DFT results

LiI (space group Fm-3m), -1.5% biaxial strain in the (001) plane / GW (G0W0 from PBE) / calculated smallest direct gap: 6.136 eV [experiment: unstrained LiI (rock salt, Fm-3m): band gap = 6.1 eV (mostly low-temperature values)]